How well do first-principles methods describe rock-salt AgBr (Fm-3m)?

Electronic dielectric constant
- calculated, HSEsol: 5.15
- calculated, r2SCAN+D3: 5.31
- calculated, HSE06: 4.78
- calculated, r2SCAN: 5.226
- calculated, PBE: 5.881
- calculated, HSE06+D3: 5.03
- calculated, r2SCAN, on the r2SCAN+rVV10 structure: 5.32
- calculated, PBEsol: 6.502
- calculated, LDA: 6.93
- calculated, revPBE+D3: 6.02
- calculated, r2SCAN with independent particles and G0W0's gap, on the r2SCAN structure: 4.85
- calculated, r2SCAN0: 4.49
- calculated, PBE0: 4.74
- calculated, r2SCANh: 4.85
- experiment: 4.62 (NaCl type)

Thermal expansion at 300 K
- calculated, r2SCAN: 29.89 10⁻⁶/K
- calculated, LDA: 22.59 10⁻⁶/K
- calculated, PET-OMAD-S (machine-learned potential): 27.19 10⁻⁶/K
- calculated, PBEsol: 28.16 10⁻⁶/K
- experiment: 34.687 10⁻⁶/K (313 K)

Melting point
- calculated, r2SCAN: 434.9 K
- experiment: 432 °C, or 705 K (face centered cubic)
- experiment: 430 °C, or 703 K (bromargyrite)